Computed values

compound; case; theory; remark; result
amorphous InGaZnO4; "O atom (bonded to 1 In, 1 Ga and 2 Zn; 2.89 Å from the defect) at interstitial H (charge +1; as a hydroxyl; nearest metals In at 2.5 Å, Ga at 2.6 Å, Ga at 2.7 Å, Zn at 2.7 Å and In at 3.0 Å)"; r²SCAN; "such values missed their lab check; a learned potential made the glass"; "¹⁷O NMR quadrupolar coupling parameter C_Q 1.91 MHz; quadrupolar asymmetry parameter ηQ 0.35"
CH2CH(ads) → CH2C(ads) + H(ads) on NiSi(010) (Ni/Si termination, b < a < c); -; RPBE//rev-vdW-DF2; not checked against measurements; reaction energy relative to isolated adsorbed species, without coadsorbate interactions -0.06 eV
bare (10-10) face of AlN; "N atom (in C6H18HfN3; bonded to 2 C and Hf) of the adsorbed product of the step Hf(NMe2)4 → Hf(NMe2)3* + NMe2*, adsorbed at an areal density of 1.08/nm²"; PBEsol ΔSCF on r2SCAN+rVV10 geometries; "not checked against measurements; the product may have lower forms"; N 1s binding energy shift relative to N bonded to 2 C and one Hf in gas-phase TDMAH 0.02 eV
amorphous indium-gallium oxide (1:5 In:Ga); "O atom (bonded to 2 In and 2 Ga; to 1 In and 2 Ga without the defect; 3.86 Å from the defect) at an O vacancy holding one H (charge +1; as H on metal; the missing O was bonded to 3 Ga; nearest metals Ga at 2.0 Å, Ga at 2.2 Å, Ga at 2.7 Å, Ga at 3.0 Å and Ga at 3.3 Å)"; r²SCAN; "not checked against measurements; a learned potential made the glass; includes a lasting rearrangement of the glass; without the cell's charged background, about 0.2 eV higher per unit of positive charge; with the core hole its sign may differ"; "initial-state oxygen 1s core-electron binding energy minus its mean value in the film without defects 0.52 eV; initial-state O 1s core-level shift (CLS) from the same atom's binding energy in the pristine structure 0.16 eV"
amorphous Ru65B35 (a-Ru65B35); static configuration from a melt quench; PBEsol + Kubo-Greenwood; "the same calculation in r2SCAN missed its lab check on glasses; a learned potential made the glass"; ρ_res 119 μΩ-cm
clean Si(001)-(2×1); reaction SiH3Cl(g) → SiH2Cl* + H* (dissociative adsorption) at the two atoms of one dimer (bare Si and bare Si), A = 2.36 nm² per surface cell; r2SCAN+rVV10; -; "d_Si-Si (new bond, final state) 2.33 angstrom; H-Si bond length of the newly formed bond in the product 1.49 angstrom"
a-HfO2 (6.7 OH/nm²); full inhibitor layer of (dimethylamino)trimethylsilane (bound by SiMe3(NMe2) + H* → SiC3H9* + C2H7N), A = 1.19 nm², θ = 2.5 molecules nm⁻²; r2SCAN+rVV10; "this method missed its lab check on layers' densities and losses; one patch of a glass that a learned potential made; sensitive to the site"; "average reaction energy per molecule -0.93 eV; ΔE for re-adding the most weakly bound molecule to the layer -0.77 eV"
ferroelectric Pca2_1 Hf0.5Zr0.5O2(001) film sandwiched between W(110) electrodes under short-circuit conditions; 8 cation planes thick, ordered alloy, bcc W strained to fit the film, abrupt single-domain model, polarization counted from cubic fluorite, with Al in place of all the outermost cations and 1/2 O removed for each outermost cation at its top interface; RPBE on r2SCAN+rVV10 geometries; "not checked against measurements; such voltages were far off in lab checks, mostly with the wrong sign"; built-in bias from the top-minus-bottom electron barrier difference at zero electric displacement 0.17 V
a free-standing (112) film of 6 cation layers cut from anatase (I41/amd) TiO2; with 1 × (O replaced by NH) on each face per 29 Å² cell; r2SCAN+rVV10; "not checked against measurements; sensitive to the arrangement of H; the k-mesh can miss a band edge"; mean electron affinity χ of the two faces, referenced to the bulk conduction band minimum 4.64 eV
[Cu(CH3S)(H2O)4]⁺ in aqueous solution; "square pyramidal, doublet, ligand bound by 1 thiol S; ligand, in any protonation state: methanethiolate"; B3LYP-D4/C-PCM with no outer waters; -; "bond length from Cu to the ligand's thiol S 2.282 Å; distance from Cu to the nearest coordinated water oxygen 2.069 angstrom; longest Cu–O(aqua) distance 2.280 angstrom"
the reaction CH3C* → CH2C* + H* on Cu(111); -; harmonic transition-state theory on optB88-vdW//rev-vdW-DF2; the same calculation in rev-vdW-DF2 missed its lab check on barriers; "log10 of the forward rate constant in s⁻¹ at 200 °C 0.7; log10 of the forward rate constant in s⁻¹ at 300 °C 2.8; log10 of the forward rate constant in s⁻¹ at 400 °C 4.2; common logarithm of the rate constant of the back reaction in s⁻¹ per site, at 300 °C and unit coverages 4.6"
amorphous In-Ga-Zn-O (In:Ga:Zn = 5:1:3); In atom (bonded to 5 O at 2.03 to 2.24 Å), quenched structure 3, no defects; HSE06 on r2SCAN geometries; "such values missed their lab check, which had only other elements; a learned potential made the glass"; ¹¹⁵In nuclear quadrupole coupling constant (C_Q) -168 MHz
cyclo[CH(SiH3)CHCHCHCH] adsorbed on Si-terminated CoSi2(111); -; rev-vdW-DF2; -; "ΔZPE_ads 0.02 eV; Bader charge on the adsorbate (net) -0.90 e; ΔΦ_ads at an area of 1.12 nm² per adsorbate -0.47 eV; largest harmonic frequency of the adsorbed species 3107 cm⁻¹"
gaseous Se(OEt)2; name: diethoxoselenium; binary-encounter-Bethe (BEB) theory on Hartree-Fock orbitals with an ωB97M-V threshold; not checked against measurements; "electron-impact ionisation rate coefficient for Maxwellian electrons at kT = 2 eV 4.7e-16 m³/s; electron-impact ionisation rate coefficient for Maxwellian electrons at kT = 3 eV 3.3e-15 m³/s; electron-impact ionisation rate coefficient for Maxwellian electrons at kT = 5 eV 2.1e-14 m³/s; electron-impact ionisation rate coefficient for Maxwellian electrons at kT = 10 eV 1.1e-13 m³/s"
c-indium sesquioxide; In vacancy, charge +1, spin 1, on the In site with 6 O at a mean 2.19 Å, about C1 symmetry, nucleus: In with 6 O at 2.07 to 2.29 Å, 2.29 Å from the atom with the most spin; HSE; "a lower, rearranged state exists; the state is in doubt; the sign means little, as η is near 1"; "CQ(¹¹⁵In) 142 MHz; electric field gradient asymmetry parameter 0.98"
SiO2/Si(111) interface (model 2); Si dangling bond (backed by three Si, a centre of the Pb family) near the interface, 1.1 Å on the silicon side of interface no. 2; HISS; "one site in one model; the same calculation in HSE06 failed its lab check"; defect effective U parameter centered on charge state 0 1.10 eV
fourth transition state in the aqueous oxidation of the Ge-Si bond of Ge(OH)3-SiH3 (a cluster model of SiGe) by HO2⁻; "3 further explicit waters, etchant at 1 mol/L, multistep oxidation; at this point: Si-O breaks and H transfer"; B3LYP-D4/C-PCM; -; "Ge–Si distance to the leaving group 4.839 angstrom; unsigned wavenumber of the imaginary mode 541 cm⁻¹"
beta-gallia; C–Li complex (C_O–Li_i), lowest-energy configuration for each charge state; r²SCAN; not checked against measurements; "relaxation volume for q = -1, EF at the VBM 15.0 Å3; relaxation volume in charge state -1 with the Fermi level at the conduction band minimum 7.8 Å3; ∂E^f/∂ε_biax, (001) plane, tensile ε > 0, q = -1, EF = VBM -274 meV/%; strain sensitivity of the charged-state formation energy at the VBM, q = -1, uniaxial tensile stress along [100], signed per unit tensile strain -148 meV/%"
wurtzite Al0.67Sc0.33N doped with Be on 6.25% of cation sites and charge-compensated by vacancies on 2.08% of the N sites; 0 GPa, Al29Sc16Be3N47 quasirandom supercell, single configuration; GGA-PBEsol; not checked against measurements; "unit-cell dimension a 3.257 angstrom; cell length c 4.957 angstrom"
methylated amorphous SiO2 as a model for SiOCH, with 2.8 Si–CH3 nm⁻² and 1.4 OH nm⁻²; "bis(ethylcyclopentadienyl)ruthenium adsorbed on a full inhibitor layer of pivalic acid (bound by tBuCOOH + OH* → C5H9O2* + H2O; 0.7 per nm²), A = 1.45 nm² per cell"; r2SCAN+rVV10; "not checked against measurements; one patch of a glass that a learned potential made; the slab may have a lower form"; non-dissociative adsorption energy (negative if bound) -0.74 eV
amorphous indium-zinc oxide (1:1 In:Zn); "In atom (with a share of the trapped electrons; neighbours O at 2.10, 2.27 and 2.35 Å; H at 2.28 Å; nearest metal In at 2.92 Å; 1.86 Å from the defect) at an O vacancy holding one H (charge -1; as H on metal; the missing O was bonded to 4 In; nearest metals In at 1.9 Å, In at 2.1 Å, In at 2.3 Å, In at 2.6 Å and Zn at 3.1 Å)"; r2SCAN ΔSCF; "not checked against measurements; a learned potential made the glass; it may ionize in a larger cell; metals trap two of the electrons, and in HSE06 such forms are almost never as stable as charge +1; without the cell's charged background, about 0.2 eV higher per unit of positive charge"; In 3d binding energy relative to the average for indium in the defect-free film -0.34 eV
the reaction Ir(chd)* → Ir* + chd* on Ir(211); chd: 1,3-cyclohexadiene; optB88-vdW//rev-vdW-DF2; this method puts whole depositions too far uphill; reaction energy relative to isolated adsorbed species, without coadsorbate interactions -0.10 eV
the reaction (MeCp)* → cyclo[C(CH2)CHCHCHCH]* + H* on Al/Sc-terminated Al3Sc(111); -; RPBE//rev-vdW-DF2; not checked against measurements; reaction energy relative to isolated adsorbed species, without coadsorbate interactions 0.29 eV
4H-carborundum; Gd-for-Si substitution, 1×10²⁰ cm⁻³ defects of charge -1 on quasi-cubic Si sites of the 4H lattice, mean over crystal directions, ignoring scattering by free carriers; HSE06 (partly with r2SCAN force constants) + T-matrix and Boltzmann transport; "the same calculation in r2SCAN missed its lab check on dopants that give free carriers; the defect's scattering is probably a little low; from a small supercell, whose images affect the defect strongly"; "lattice thermal conductivity reduction at 300 K 71 %; additional thermal resistivity at 300 K 5.2 m K/kW"